DFT results

| crystal | space group | case | method | result |
|---|---|---|---|---|
| GeBi2Se2Te2 | R3m | - | rev-vdW-DF2 | lattice constant a 4.225 Å; lattice constant c 40.42 Å |
| Bi3SbSeTe5 | Cm | - | DFT (PBEsol) | lattice constant a 20.19 Å; lattice constant b 4.306 Å; lattice constant c 7.470 Å; density 7.549 g/cm³; mean distance to the nearest neighbour 3.008 Å; β of the conventional cell 96.80 ° |
| In3Ga3S2Se4 | Cm | - | r2SCAN+D3(BJ) | lattice constant a 16.66 Å; lattice constant b 3.814 Å; lattice constant c 12.02 Å; density 4.942 g/cm³; mean distance to the nearest neighbour 2.472 Å; β of the conventional cell 124.8 ° |
| BiSb3Se2Te4 | - | 2D form | DFT (PBE) | lattice constant a 4.247 Å; lattice constant b 7.369 Å; height between the outermost atoms 7.162 Å |